At the LDA level, Sr3SeTe2 in P-3m1 shows a bulk modulus B of 43 GPa.
At the PET-OMat-S (machine-learned potential) level, Mo2SiP in P4mm shows a bulk modulus B of 213 GPa.